Relaxed structures from a DFT study of Cr on W's site in free-standing monolayer 2H-WTe2

They can include metastable forms and reference structures, such as a clean host or a free molecule. Learned potentials proposed many of the starting structures, and made any amorphous part.

A slab (CrTe72W35, charge -1, net moment 1 μB), relaxed in HSE06:
108
Lattice="21.1208 0 0 -10.5604 18.2912 0 0 0 20" pbc="T T F"
Te 7.057 2.03 8.222
Te 10.569 2.032 8.207
Te 14.085 2.025 8.199
Te 17.617 2.015 8.22
Te 3.566 2.059 8.162
Te -1.751 5.089 8.167
Te 1.768 5.093 8.186
Te 5.287 5.097 8.222
Te 8.809 5.086 8.194
Te 12.328 5.081 8.212
Te 15.853 5.075 8.219
Te -3.52 8.129 8.21
Te 0.002 8.123 8.225
Te 3.521 8.135 8.19
Te 7.044 8.137 8.207
Te 10.565 8.136 8.212
Te 14.083 8.131 8.193
Te -5.281 11.179 8.21
Te -1.763 11.176 8.19
Te 1.749 11.175 8.204
Te 5.266 11.168 8.207
Te 8.796 11.185 8.199
Te 12.322 11.191 8.218
Te -7.029 14.23 8.167
Te -3.525 14.231 8.225
Te -0.008 14.219 8.204
Te 3.5 14.215 8.201
Te 6.997 14.199 8.189
Te 10.553 14.249 8.22
Te 8.734 17.236 8.202
Te -5.266 17.276 8.186
Te -1.756 17.273 8.19
Te 1.745 17.268 8.207
Te 5.235 17.252 8.189
Te 0.04 2.003 8.295
Te -8.805 17.324 8.295
W 3.638 0.093 10
W 5.28 3.048 10
W 12.335 3.04 10
W 15.839 3.029 10
W -1.777 3.122 10
W 1.899 3.105 10
W 8.822 3.067 10
W -3.486 6.092 10
W -0.01 6.065 10
W 3.501 6.129 10
W 7.068 6.107 10
W 10.557 6.095 10
W 14.087 6.112 10
W 1.78 9.149 10
W 5.269 9.138 10
W 12.337 9.143 10
W 15.83 9.139 10
W -1.768 9.163 10
W 8.8 9.163 10
W -7.028 12.226 10
W -3.509 12.179 10
W -0.016 12.185 10
W 3.504 12.19 10
W 7.026 12.181 10
W 10.543 12.202 10
W -8.746 15.192 10
W 1.749 15.231 10
W 5.253 15.227 10
W 8.726 15.201 10
W -5.313 15.25 10
W -1.748 15.258 10
W 6.968 18.248 10
Cr 10.414 18.207 9.999
W -3.502 18.259 10
W -0.012 18.285 10
W 3.502 18.285 10
Te 0.04 2.003 11.705
Te -8.806 17.325 11.705
Te 7.057 2.03 11.778
Te 10.569 2.032 11.793
Te 14.085 2.025 11.802
Te 17.617 2.015 11.78
Te 3.566 2.059 11.838
Te -1.751 5.089 11.833
Te 1.768 5.093 11.814
Te 5.287 5.096 11.778
Te 8.809 5.086 11.807
Te 12.328 5.081 11.789
Te 15.853 5.075 11.782
Te -3.52 8.128 11.791
Te 0.002 8.123 11.775
Te 3.521 8.134 11.811
Te 7.044 8.136 11.794
Te 10.565 8.136 11.789
Te 14.083 8.131 11.807
Te -5.281 11.179 11.79
Te -1.763 11.176 11.81
Te 1.749 11.175 11.797
Te 5.266 11.168 11.794
Te 8.796 11.185 11.802
Te 12.322 11.191 11.782
Te -7.029 14.23 11.833
Te -3.525 14.231 11.775
Te -0.008 14.219 11.797
Te 3.5 14.215 11.8
Te 6.998 14.199 11.811
Te 10.553 14.249 11.78
Te 8.734 17.237 11.797
Te -5.266 17.276 11.814
Te -1.756 17.273 11.81
Te 1.745 17.268 11.794
Te 5.235 17.252 11.811

A slab (CrTe72W35, charge -1, net moment 3 μB), relaxed in HSE06:
108
Lattice="21.1208 0 0 -10.5604 18.2912 0 0 0 20" pbc="T T F"
Te -1.764 5.173 8.093
Te 5.199 17.234 8.094
Te 3.522 2.026 8.186
Te 7.044 2.03 8.222
Te 10.559 2.034 8.193
Te 14.085 2.019 8.202
Te 1.744 5.099 8.213
Te 5.272 5.08 8.209
Te 8.801 5.082 8.2
Te 12.33 5.076 8.229
Te 15.855 5.085 8.202
Te -3.527 8.144 8.229
Te 0.006 8.147 8.212
Te 3.522 8.136 8.195
Te 7.04 8.13 8.215
Te 10.56 8.129 8.2
Te 14.079 8.131 8.194
Te -5.273 11.177 8.191
Te -1.758 11.185 8.192
Te 1.754 11.183 8.209
Te 5.276 11.174 8.196
Te 8.798 11.185 8.211
Te 12.325 11.176 8.222
Te -7.017 14.206 8.186
Te -3.514 14.223 8.222
Te -0.005 14.222 8.192
Te 3.509 14.214 8.213
Te 7.017 14.231 8.215
Te 10.567 14.227 8.187
Te -8.749 17.244 8.22
Te -5.25 17.266 8.185
Te -1.755 17.27 8.191
Te 1.744 17.275 8.229
Te -0.034 2.03 8.289
Te 17.643 2.009 8.305
Te 8.78 17.301 8.285
W 3.597 0.006 9.998
W 10.529 0.015 10.001
W 5.261 3.042 9.999
W 12.318 3.016 10.001
W 1.815 3.073 9.998
W 8.818 3.057 10.001
W 15.805 3.071 10.001
W -1.742 3.319 9.999
W -3.483 6.085 10.001
W -0.056 6.107 10
W 3.516 6.121 10
W 7.042 6.087 10.001
W 10.547 6.105 10.002
W 14.108 6.116 10.002
W 8.81 9.149 10.001
W 12.323 9.126 10.001
W -1.749 9.176 10.001
W 1.775 9.152 10.001
W 5.27 9.152 10.001
W 15.812 9.166 10.001
W -7.008 12.193 10
W -3.516 12.173 10.001
W -0.015 12.203 10.001
W 3.523 12.179 10.001
W 7.018 12.186 10.001
W 10.558 12.213 10.001
W -5.288 15.248 9.999
W 1.739 15.22 10.001
W 8.809 15.182 10
W 12.353 15.172 9.999
W -1.739 15.25 10
W 5.245 15.287 10.001
W 6.815 18.142 10
Cr -10.436 18.212 9.998
W -3.503 18.264 10
W 3.549 18.267 10.001
Te -0.033 2.029 11.708
Te 17.644 2.009 11.695
Te 8.782 17.302 11.713
Te 3.521 2.026 11.81
Te 7.043 2.029 11.778
Te 10.558 2.034 11.808
Te 14.085 2.019 11.8
Te 1.744 5.098 11.785
Te 5.271 5.079 11.79
Te 8.8 5.081 11.802
Te 12.33 5.076 11.774
Te 15.856 5.085 11.8
Te -3.527 8.144 11.773
Te 0.006 8.146 11.789
Te 3.522 8.135 11.806
Te 7.04 8.129 11.787
Te 10.56 8.129 11.803
Te 14.08 8.131 11.809
Te -5.273 11.178 11.81
Te -1.759 11.185 11.809
Te 1.753 11.182 11.793
Te 5.276 11.174 11.807
Te 8.798 11.186 11.791
Te 12.325 11.177 11.779
Te -7.018 14.207 11.813
Te -3.514 14.224 11.778
Te -0.005 14.223 11.809
Te 3.509 14.214 11.789
Te 7.018 14.232 11.786
Te 10.567 14.228 11.813
Te -8.75 17.245 11.776
Te -5.252 17.266 11.813
Te -1.757 17.27 11.81
Te 1.744 17.275 11.773
Te -1.763 5.172 11.906
Te 5.199 17.234 11.907

A slab (CrTe72W35, charge -1, net moment 5 μB), relaxed in HSE06:
108
Lattice="21.1208 0 0 -10.5604 18.2912 0 0 0 20" pbc="T T F"
Te -1.764 5.162 8.109
Te -6.973 14.184 8.109
Te 6.956 14.189 8.117
Te 5.205 17.222 8.117
Te 3.542 2.046 8.157
Te 7.049 2.033 8.222
Te 10.564 2.034 8.204
Te 14.091 2.013 8.2
Te 1.761 5.106 8.217
Te 5.284 5.09 8.222
Te 8.808 5.086 8.191
Te 12.331 5.077 8.22
Te 15.853 5.081 8.214
Te -3.523 8.139 8.218
Te 0.006 8.144 8.221
Te 3.52 8.14 8.181
Te 7.043 8.133 8.204
Te 10.561 8.142 8.22
Te 14.079 8.129 8.183
Te -5.274 11.172 8.218
Te -1.758 11.18 8.183
Te 1.748 11.178 8.199
Te 5.27 11.164 8.217
Te 8.788 11.197 8.2
Te 12.326 11.19 8.213
Te -3.505 14.226 8.221
Te -0.007 14.217 8.199
Te 3.498 14.215 8.218
Te -5.259 17.265 8.218
Te -1.752 17.271 8.181
Te 1.742 17.274 8.216
Te 17.651 2.011 8.285
Te -0.002 2.089 8.255
Te 10.567 14.282 8.284
Te -8.753 17.246 8.254
Te 8.784 17.267 8.318
W 10.533 0.001 10
Cr 0.109 0.062 9.999
W 3.593 0.08 9.999
W 5.26 3.037 10
W 12.334 3.024 10
W 1.865 3.074 9.999
W 8.817 3.07 10
W 15.819 3.051 10
W -1.733 3.28 10
W -3.477 6.091 10
W -0.053 6.095 10
W 3.518 6.146 10
W 7.066 6.102 10
W 10.552 6.093 10
W 14.095 6.122 10
W 5.267 9.122 10
W 12.349 9.147 10
W 15.816 9.132 10
W -1.76 9.179 10
W 1.787 9.156 10
W 8.785 9.171 10
W -7.025 12.236 10
W -3.492 12.179 10
W -0.017 12.185 10
W 3.498 12.178 10
W 7.021 12.221 10
W 10.551 12.176 10
W 8.587 15.113 10
W -8.588 15.153 10
W -5.309 15.199 10
W 1.734 15.233 10
W 5.276 15.241 10
W -1.739 15.262 10
W 6.82 18.172 10.001
W -3.479 18.267 10
W 3.533 18.262 10
Te 17.652 2.012 11.716
Te -0.002 2.088 11.744
Te 10.567 14.282 11.716
Te -8.753 17.246 11.745
Te 8.784 17.267 11.682
Te 3.542 2.046 11.842
Te 7.049 2.032 11.778
Te 10.563 2.034 11.796
Te 14.091 2.013 11.801
Te 1.761 5.105 11.782
Te 5.284 5.089 11.778
Te 8.808 5.086 11.809
Te 12.331 5.077 11.78
Te 15.854 5.081 11.787
Te -3.523 8.139 11.782
Te 0.006 8.144 11.779
Te 3.52 8.139 11.819
Te 7.043 8.132 11.796
Te 10.561 8.142 11.78
Te 14.079 8.13 11.817
Te -5.274 11.172 11.782
Te -1.758 11.18 11.817
Te 1.748 11.178 11.802
Te 5.27 11.164 11.784
Te 8.788 11.197 11.801
Te 12.326 11.191 11.787
Te -3.505 14.226 11.779
Te -0.007 14.217 11.801
Te 3.498 14.215 11.783
Te -5.259 17.265 11.781
Te -1.752 17.271 11.819
Te 1.742 17.274 11.784
Te -1.764 5.162 11.891
Te -6.973 14.184 11.89
Te 6.956 14.189 11.884
Te 5.205 17.222 11.884

A slab (CrTe72W35, charge -1, net moment 1 μB), relaxed in HSE06:
108
Lattice="21.1208 0 0 -10.5604 18.2912 0 0 0 20" pbc="T T F"
Te 3.505 2.016 8.22
Te 7.036 2.025 8.197
Te 10.551 2.032 8.208
Te 14.061 2.03 8.221
Te 17.551 2.058 8.16
Te -1.77 5.092 8.187
Te 1.751 5.088 8.167
Te 5.268 5.076 8.219
Te 8.792 5.082 8.211
Te 12.311 5.086 8.192
Te 15.833 5.096 8.223
Te -3.521 8.134 8.188
Te -0.002 8.121 8.226
Te 3.519 8.128 8.209
Te 7.037 8.131 8.192
Te 10.556 8.136 8.212
Te 14.076 8.137 8.206
Te -5.266 11.168 8.207
Te -1.749 11.173 8.203
Te 1.763 11.175 8.189
Te 5.28 11.179 8.21
Te 8.799 11.191 8.218
Te 12.326 11.185 8.197
Te -6.996 14.198 8.188
Te -3.5 14.214 8.199
Te 0.008 14.218 8.204
Te 3.524 14.231 8.224
Te 7.028 14.23 8.166
Te 10.567 14.248 8.22
Te -8.735 17.237 8.207
Te -5.234 17.251 8.19
Te -1.746 17.267 8.206
Te 1.754 17.272 8.188
Te 5.263 17.276 8.187
Te -0.043 2.004 8.295
Te 8.803 17.325 8.295
W 17.48 0.094 10
W 5.283 3.029 10
W 8.784 3.041 10
W 15.839 3.047 10
W 1.777 3.121 10
W 12.298 3.069 10
W 19.216 3.102 10
W -3.503 6.13 10
W 0.009 6.063 10
W 3.485 6.092 10
W 7.035 6.113 10
W 10.563 6.095 9.999
W 14.051 6.107 10
W -5.269 9.136 10
W -1.782 9.147 10
W 5.291 9.138 9.999
W 8.783 9.144 9.999
W 1.768 9.163 10
W 12.321 9.164 9.999
W -7.027 12.181 10
W -3.503 12.191 10
W 0.017 12.183 9.999
W 3.507 12.178 9.999
W 7.028 12.226 10
W 10.578 12.201 10
W -8.724 15.197 10
W -5.252 15.225 10
W -1.75 15.231 10
W 5.312 15.249 10
W 8.744 15.191 10
W 1.748 15.259 9.999
Cr -10.419 18.208 10
W -6.965 18.25 10
W -3.501 18.286 10
W 0.011 18.284 10
W 3.498 18.26 10
Te -0.043 2.004 11.705
Te 8.803 17.325 11.705
Te 3.505 2.016 11.781
Te 7.037 2.025 11.803
Te 10.551 2.032 11.792
Te 14.061 2.03 11.778
Te 17.551 2.058 11.84
Te -1.77 5.092 11.813
Te 1.751 5.089 11.833
Te 5.268 5.076 11.781
Te 8.793 5.082 11.788
Te 12.311 5.086 11.807
Te 15.832 5.096 11.777
Te -3.521 8.134 11.811
Te -0.002 8.121 11.774
Te 3.519 8.128 11.79
Te 7.037 8.131 11.807
Te 10.556 8.136 11.787
Te 14.076 8.137 11.793
Te -5.266 11.168 11.792
Te -1.749 11.174 11.796
Te 1.763 11.175 11.81
Te 5.28 11.179 11.789
Te 8.799 11.191 11.782
Te 12.325 11.185 11.802
Te -6.996 14.197 11.812
Te -3.5 14.214 11.8
Te 0.008 14.217 11.795
Te 3.524 14.231 11.775
Te 7.028 14.23 11.833
Te 10.567 14.248 11.779
Te -8.735 17.236 11.793
Te -5.234 17.251 11.81
Te -1.745 17.267 11.793
Te 1.754 17.272 11.811
Te 5.263 17.275 11.813

A slab (CrTe72W35, charge -2, net moment 2 μB), relaxed in r2SCAN+rVV10:
108
Lattice="21.2283 0 0 -10.6142 18.3843 0 0 0 20" pbc="T T F"
Te -1.762 5.136 8.144
Te 7.081 2.037 8.222
Te 10.619 2.042 8.208
Te 14.158 2.038 8.203
Te 17.703 2.033 8.216
Te 3.56 2.055 8.161
Te 1.767 5.117 8.178
Te 5.303 5.115 8.224
Te 8.849 5.11 8.197
Te 12.392 5.108 8.212
Te 15.941 5.108 8.226
Te -3.534 8.18 8.206
Te 0.004 8.168 8.231
Te 3.539 8.176 8.192
Te 7.078 8.177 8.209
Te 10.619 8.178 8.214
Te 14.158 8.175 8.195
Te -5.298 11.235 8.206
Te -1.763 11.239 8.188
Te 1.764 11.237 8.201
Te 5.3 11.231 8.21
Te 8.845 11.246 8.203
Te 12.391 11.252 8.225
Te -7.049 14.292 8.155
Te -3.536 14.303 8.226
Te -0.001 14.294 8.202
Te 3.526 14.292 8.206
Te 7.047 14.284 8.191
Te 10.616 14.323 8.216
Te 5.273 17.343 8.182
Te 8.787 17.336 8.206
Te -5.293 17.356 8.18
Te -1.764 17.362 8.191
Te 1.761 17.359 8.21
Te 0.003 1.998 8.327
Te -8.853 17.384 8.3
W 3.657 0.073 9.998
W 15.925 3.045 10.002
W 1.892 3.129 9.998
W 5.287 3.052 10
W 8.859 3.078 10.002
W 12.393 3.058 10.003
W -1.824 3.196 9.999
W -3.482 6.142 10.001
W -0.015 6.091 10
W 7.096 6.136 10.002
W 10.611 6.125 10.003
W 14.156 6.148 10.002
W 3.505 6.156 10
W -1.779 9.219 10.001
W 1.794 9.205 10.002
W 5.297 9.186 10.003
W 8.844 9.207 10.003
W 12.402 9.189 10.003
W 15.917 9.191 10.002
W -3.519 12.238 10.001
W -7.041 12.291 10.001
W -0.008 12.251 10.002
W 3.525 12.253 10.003
W 7.066 12.254 10.003
W 10.6 12.273 10.002
W -8.765 15.234 10
W -5.336 15.324 10
W -1.749 15.335 10.001
W 1.76 15.312 10.003
W 5.29 15.315 10.003
W 8.791 15.274 10.001
W -3.528 18.347 10
Cr 10.497 18.263 9.999
W -0.012 18.379 10.002
W 3.532 18.373 10.003
W 6.985 18.362 10.001
Te 0.004 1.998 11.67
Te -8.853 17.385 11.697
Te 7.079 2.037 11.779
Te 10.618 2.042 11.796
Te 14.159 2.038 11.802
Te 17.706 2.033 11.786
Te 3.559 2.055 11.836
Te 1.766 5.116 11.821
Te 5.302 5.114 11.777
Te 8.848 5.109 11.807
Te 12.392 5.108 11.793
Te 15.942 5.108 11.777
Te -3.534 8.179 11.797
Te 0.004 8.167 11.771
Te 3.538 8.174 11.811
Te 7.078 8.177 11.797
Te 10.619 8.178 11.792
Te 14.159 8.175 11.81
Te -5.298 11.236 11.797
Te -1.764 11.238 11.815
Te 1.763 11.236 11.804
Te 5.3 11.231 11.796
Te 8.845 11.246 11.803
Te 12.392 11.252 11.78
Te -7.049 14.293 11.845
Te -3.537 14.303 11.776
Te -0.002 14.294 11.802
Te 3.526 14.293 11.8
Te 7.049 14.286 11.813
Te 10.616 14.325 11.786
Te 5.275 17.345 11.822
Te 8.788 17.337 11.795
Te -5.294 17.356 11.819
Te -1.766 17.362 11.811
Te 1.761 17.36 11.795
Te -1.761 5.135 11.856

A slab (CrTe72W35, charge -2, net moment 4 μB), relaxed in r2SCAN+rVV10:
108
Lattice="21.2283 0 0 -10.6142 18.3843 0 0 0 20" pbc="T T F"
Te -1.762 5.19 8.09
Te 5.244 17.317 8.092
Te 3.539 2.047 8.193
Te 7.08 2.043 8.213
Te 10.62 2.043 8.197
Te 14.172 2.024 8.205
Te 1.761 5.147 8.182
Te 5.297 5.113 8.22
Te 8.849 5.108 8.201
Te 12.4 5.1 8.219
Te 15.948 5.104 8.206
Te -3.54 8.181 8.218
Te 0.007 8.187 8.223
Te 3.539 8.187 8.193
Te 7.077 8.175 8.204
Te 10.618 8.174 8.205
Te 14.157 8.171 8.194
Te -5.3 11.237 8.199
Te -1.767 11.244 8.19
Te 1.757 11.244 8.194
Te 5.296 11.229 8.198
Te 8.837 11.249 8.217
Te 12.388 11.239 8.212
Te -7.051 14.286 8.18
Te -3.53 14.298 8.213
Te -0.005 14.297 8.193
Te 3.53 14.29 8.222
Te 7.032 14.286 8.168
Te 10.615 14.312 8.209
Te -8.791 17.337 8.202
Te -5.286 17.357 8.192
Te -1.765 17.361 8.194
Te 1.762 17.364 8.218
Te -0.001 2.041 8.311
Te 17.754 2.009 8.291
Te 8.856 17.369 8.318
W 3.612 0.018 10
W 10.597 0.009 10
W 12.392 3.038 10
W 5.299 3.055 10
W 8.862 3.069 10
W 15.912 3.071 10
W 1.846 3.159 10
W -1.753 3.332 10
W -3.483 6.119 10
W -0.039 6.119 10
W 7.085 6.134 10
W 10.614 6.13 10
W 14.18 6.141 10
W 3.512 6.166 10
W -1.769 9.224 10
W 1.789 9.218 10
W 5.302 9.194 10
W 8.845 9.193 10
W 12.395 9.183 10
W 15.906 9.203 10
W -3.526 12.245 10
W 3.524 12.232 10
W -7.053 12.264 10
W -0.009 12.262 10
W 7.034 12.271 10
W 10.621 12.269 10
W 8.775 15.206 10
W -8.79 15.258 10
W -5.308 15.317 10
W -1.752 15.326 10
W 1.745 15.31 10
W 5.302 15.356 10
W 6.857 18.241 10
Cr -10.456 18.311 10.001
W 3.576 18.346 10
W -3.522 18.367 10
Te -0.001 2.042 11.689
Te 17.754 2.009 11.709
Te 8.856 17.369 11.683
Te 3.539 2.047 11.807
Te 7.08 2.043 11.787
Te 10.62 2.043 11.803
Te 14.172 2.024 11.795
Te 1.761 5.147 11.818
Te 5.297 5.113 11.78
Te 8.849 5.108 11.799
Te 12.4 5.1 11.781
Te 15.948 5.104 11.794
Te -3.54 8.181 11.781
Te 0.007 8.187 11.777
Te 3.539 8.186 11.807
Te 7.077 8.175 11.796
Te 10.618 8.174 11.795
Te 14.157 8.171 11.806
Te -5.3 11.237 11.801
Te -1.767 11.244 11.81
Te 1.757 11.244 11.806
Te 5.296 11.23 11.803
Te 8.837 11.249 11.783
Te 12.388 11.239 11.788
Te -7.051 14.286 11.82
Te -3.53 14.298 11.787
Te -0.005 14.297 11.807
Te 3.53 14.29 11.778
Te 7.032 14.286 11.832
Te 10.615 14.312 11.791
Te -8.79 17.337 11.798
Te -5.286 17.357 11.807
Te -1.765 17.361 11.806
Te 1.762 17.364 11.782
Te -1.762 5.19 11.91
Te 5.244 17.317 11.908

A slab (CrTe72W35, charge -2, net moment 6 μB), relaxed in r2SCAN+rVV10:
108
Lattice="21.2283 0 0 -10.6142 18.3843 0 0 0 20" pbc="T T F"
Te -1.772 5.205 8.08
Te -6.993 14.247 8.081
Te 6.997 14.266 8.1
Te 5.239 17.31 8.1
Te 3.528 2.037 8.184
Te 7.073 2.035 8.221
Te 10.615 2.043 8.201
Te 14.167 2.025 8.203
Te 1.761 5.136 8.203
Te 5.299 5.108 8.221
Te 8.847 5.108 8.196
Te 12.395 5.102 8.218
Te 15.939 5.109 8.208
Te -3.539 8.181 8.215
Te 0.009 8.187 8.225
Te 3.538 8.181 8.183
Te 7.077 8.171 8.201
Te 10.616 8.184 8.218
Te 14.154 8.171 8.186
Te -5.298 11.229 8.215
Te -1.762 11.239 8.182
Te 1.759 11.238 8.192
Te 5.302 11.224 8.218
Te 12.395 11.249 8.208
Te 8.837 11.257 8.203
Te -3.52 14.298 8.225
Te -0.002 14.288 8.192
Te 3.525 14.291 8.224
Te -5.286 17.341 8.203
Te -1.761 17.357 8.183
Te 1.757 17.364 8.218
Te 17.744 2.014 8.291
Te -0.03 2.102 8.257
Te 10.616 14.359 8.291
Te -8.809 17.307 8.258
Te 8.865 17.374 8.341
W 3.611 0.021 10
W 10.589 0.004 10
Cr 0.157 0.091 10
W 5.281 3.049 10
W 12.392 3.039 10
W 1.823 3.116 10
W 8.855 3.075 10
W 15.903 3.074 10
W -1.771 3.358 10
W -3.485 6.123 10
W -0.054 6.12 10
W 7.09 6.131 10
W 10.607 6.124 10
W 3.524 6.172 10
W 14.17 6.151 10
W -1.77 9.228 10
W 1.799 9.213 10
W 5.298 9.168 10
W 8.828 9.212 10
W 12.411 9.196 10
W 15.904 9.182 10
W -3.508 12.237 10
W 3.514 12.236 10
W 10.614 12.235 10
W -7.054 12.305 10
W -0.01 12.251 10
W 7.059 12.299 10
W -8.591 15.171 10
W 8.616 15.194 10
W -5.342 15.278 10
W -1.736 15.335 10
W 1.739 15.31 10
W 5.322 15.329 10
W 6.852 18.248 10
W -3.508 18.35 10
W 3.567 18.348 10
Te 17.744 2.014 11.709
Te -0.03 2.102 11.743
Te 10.616 14.36 11.709
Te -8.809 17.307 11.742
Te 8.865 17.374 11.659
Te 3.528 2.037 11.816
Te 7.073 2.035 11.779
Te 10.615 2.043 11.8
Te 14.167 2.025 11.797
Te 1.761 5.136 11.797
Te 5.299 5.108 11.779
Te 8.847 5.108 11.804
Te 12.395 5.102 11.782
Te 15.939 5.109 11.792
Te -3.539 8.181 11.785
Te 0.009 8.187 11.775
Te 3.538 8.181 11.817
Te 7.077 8.171 11.8
Te 10.616 8.184 11.782
Te 14.154 8.171 11.814
Te -5.298 11.229 11.785
Te -1.762 11.239 11.818
Te 1.759 11.238 11.808
Te 5.302 11.224 11.783
Te 12.395 11.249 11.792
Te 8.837 11.257 11.797
Te -3.52 14.298 11.775
Te -0.002 14.288 11.808
Te 3.525 14.291 11.776
Te -5.286 17.341 11.797
Te -1.761 17.357 11.817
Te 1.758 17.364 11.783
Te -1.772 5.205 11.919
Te -6.993 14.247 11.92
Te 6.997 14.267 11.9
Te 5.239 17.31 11.9

A slab (CrTe72W35, charge -2, net moment 2 μB), relaxed in HSE06:
108
Lattice="21.1208 0 0 -10.5604 18.2912 0 0 0 20" pbc="T T F"
Te -1.755 5.117 8.14
Te 3.545 2.045 8.175
Te 7.047 2.026 8.221
Te 10.564 2.032 8.206
Te 14.085 2.024 8.205
Te 17.611 2.02 8.229
Te 1.755 5.091 8.179
Te 5.273 5.091 8.226
Te 8.803 5.084 8.198
Te 12.328 5.081 8.213
Te 15.858 5.084 8.223
Te -3.52 8.138 8.207
Te 0.002 8.126 8.232
Te 3.517 8.134 8.192
Te 7.041 8.135 8.206
Te 10.563 8.136 8.213
Te 14.083 8.134 8.195
Te -5.273 11.177 8.208
Te -1.757 11.18 8.19
Te 1.75 11.178 8.199
Te 5.267 11.169 8.208
Te 8.796 11.19 8.205
Te 12.326 11.193 8.218
Te -7.012 14.215 8.164
Te -3.516 14.227 8.223
Te -0.005 14.219 8.201
Te 3.504 14.216 8.209
Te 6.999 14.206 8.182
Te 10.56 14.257 8.229
Te 5.23 17.246 8.166
Te 8.729 17.246 8.217
Te -5.256 17.265 8.184
Te -1.754 17.271 8.193
Te 1.746 17.27 8.209
Te 0.001 1.977 8.334
Te -8.771 17.285 8.27
W 3.646 0.063 10.001
W 5.271 3.041 10
W 12.326 3.04 10
W 15.835 3.038 10
W 1.875 3.118 10
W 8.814 3.061 10
W -1.811 3.198 10
W -3.47 6.112 10
W -0.017 6.062 10
W 3.484 6.126 10
W 7.058 6.107 10
W 10.557 6.095 10
W 14.084 6.117 10
W 5.27 9.136 10
W 12.335 9.146 10
W 15.833 9.144 10
W -1.773 9.171 10
W 1.782 9.159 10
W 8.795 9.159 10
W -7.014 12.217 10
W -3.503 12.178 10
W -0.01 12.187 10
W 3.502 12.183 9.999
W 7.019 12.191 9.999
W 10.551 12.205 10
W -8.713 15.179 10
W -5.299 15.24 10
W 1.743 15.234 10
W 5.262 15.237 9.999
W 8.718 15.188 10
W -1.743 15.253 10
Cr 10.494 18.12 10
W -3.503 18.256 10
W -0.013 18.288 10
W 3.512 18.27 9.999
W 6.906 18.25 10
Te 0.001 1.977 11.666
Te -8.772 17.285 11.731
Te 3.545 2.045 11.826
Te 7.047 2.027 11.779
Te 10.564 2.032 11.793
Te 14.085 2.023 11.795
Te 17.611 2.02 11.77
Te 1.755 5.091 11.821
Te 5.274 5.092 11.774
Te 8.803 5.084 11.801
Te 12.328 5.081 11.787
Te 15.858 5.084 11.776
Te -3.52 8.138 11.793
Te 0.002 8.126 11.767
Te 3.517 8.134 11.807
Te 7.041 8.135 11.794
Te 10.562 8.136 11.786
Te 14.083 8.134 11.804
Te -5.273 11.176 11.793
Te -1.757 11.18 11.81
Te 1.75 11.178 11.801
Te 5.267 11.169 11.791
Te 8.795 11.19 11.794
Te 12.325 11.193 11.781
Te -7.012 14.215 11.836
Te -3.516 14.227 11.777
Te -0.005 14.219 11.798
Te 3.504 14.216 11.79
Te 6.999 14.205 11.817
Te 10.559 14.257 11.771
Te 5.229 17.246 11.833
Te 8.729 17.246 11.783
Te -5.256 17.265 11.817
Te -1.753 17.271 11.807
Te 1.747 17.27 11.791
Te -1.755 5.117 11.86

A slab (CrTe72W35, charge -2, net moment 4 μB), relaxed in HSE06:
108
Lattice="21.1208 0 0 -10.5604 18.2912 0 0 0 20" pbc="T T F"
Te -1.756 5.17 8.097
Te 5.207 17.226 8.098
Te 3.518 2.032 8.205
Te 7.043 2.028 8.218
Te 10.563 2.032 8.197
Te 14.094 2.013 8.206
Te 1.751 5.128 8.183
Te 5.268 5.086 8.218
Te 8.801 5.081 8.204
Te 12.334 5.074 8.225
Te 15.864 5.08 8.206
Te -3.525 8.142 8.221
Te 0.005 8.149 8.22
Te 3.52 8.145 8.195
Te 7.039 8.131 8.207
Te 10.561 8.132 8.206
Te 14.082 8.128 8.196
Te -5.273 11.177 8.199
Te -1.759 11.186 8.192
Te 1.747 11.185 8.199
Te 5.267 11.169 8.198
Te 8.79 11.189 8.218
Te 12.326 11.18 8.217
Te -7.009 14.206 8.176
Te -3.512 14.223 8.219
Te -0.006 14.222 8.193
Te 3.505 14.213 8.221
Te 6.989 14.209 8.175
Te 10.56 14.235 8.215
Te -8.736 17.239 8.207
Te -5.251 17.262 8.184
Te -1.755 17.27 8.196
Te 1.747 17.273 8.222
Te -0.003 2.043 8.303
Te 17.659 1.999 8.301
Te 8.796 17.274 8.31
W 3.617 0 10
W 10.54 0.011 10
W 5.274 3.044 10
W 12.324 3.018 10
W 8.817 3.051 10
W 15.821 3.061 10
W 1.827 3.153 10
W -1.741 3.317 10
W -3.475 6.093 10
W -0.038 6.101 10
W 3.497 6.136 10
W 7.044 6.1 10
W 10.556 6.1 10
W 14.108 6.111 10
W 5.274 9.147 10
W 8.799 9.145 10
W 12.329 9.133 10
W -1.759 9.178 10
W 1.776 9.168 10
W 15.821 9.156 10
W -7.011 12.199 10
W -3.51 12.177 10
W -0.012 12.2 10
W 3.507 12.17 10
W 6.996 12.199 10
W 10.562 12.2 10
W 8.724 15.129 10
W -8.732 15.16 10
W -5.283 15.241 10
W -1.74 15.246 10
W 1.733 15.227 10
W 5.26 15.27 10
W 6.818 18.141 10
Cr -10.416 18.222 10.001
W -3.505 18.265 10
W 3.547 18.255 10
Te -0.003 2.043 11.697
Te 17.659 1.999 11.699
Te 8.796 17.274 11.691
Te 3.518 2.032 11.795
Te 7.043 2.028 11.782
Te 10.563 2.032 11.803
Te 14.094 2.013 11.794
Te 1.751 5.128 11.816
Te 5.268 5.086 11.781
Te 8.801 5.081 11.796
Te 12.334 5.074 11.776
Te 15.864 5.08 11.794
Te -3.525 8.142 11.779
Te 0.005 8.149 11.78
Te 3.52 8.145 11.805
Te 7.039 8.131 11.793
Te 10.561 8.132 11.794
Te 14.082 8.128 11.805
Te -5.273 11.177 11.801
Te -1.759 11.186 11.808
Te 1.747 11.185 11.801
Te 5.266 11.169 11.802
Te 8.79 11.189 11.783
Te 12.327 11.18 11.783
Te -7.009 14.206 11.824
Te -3.512 14.223 11.781
Te -0.007 14.222 11.807
Te 3.505 14.213 11.78
Te 6.989 14.209 11.825
Te 10.56 14.235 11.785
Te -8.735 17.239 11.794
Te -5.251 17.262 11.816
Te -1.755 17.27 11.804
Te 1.747 17.273 11.779
Te -1.756 5.17 11.903
Te 5.207 17.226 11.902
